Crystal & Space group & System & Method & Remark & Result \\
\hline
diamond cubic Si & Fd-3m & Sb on Si's site next to interstitial Si, net spin 0 μB at charge +1 and 1 μB at charge 0, in a metastable form at charge +1 and 0 & r²SCAN & - & mass-weighted lattice relaxation ΔQ between the +1 and 0 charge states 1.19 amu^½ Å; peak atomic displacement for the +1/0 charge-state pair 0.10 angstrom \\
α-Al2O3 & R-3c & Zn on Al's site next to interstitial H, net spin 1 μB at charge -1 and 0 μB at charge -2 & HSE & one charge is never the lowest (negative U); the pair isn't bound at some charges & mass-weighted lattice relaxation ΔQ between the -1 and -2 charge states 2.60 amu^½ Å; peak atomic displacement for the -1/-2 charge-state pair 0.27 angstrom \\
wurtzite GaN & P63mc & Vac_Ga-Be_Ga pair, total spin moment of 2 μB in the +2 charge state and 1 μB in the +1 charge state & HISS & the same atoms are lower as another defect & mass-weighted lattice relaxation ΔQ between the +2 and +1 charge states 1.95 amu^½ Å; peak atomic displacement for the +2/+1 charge-state pair 0.16 angstrom \\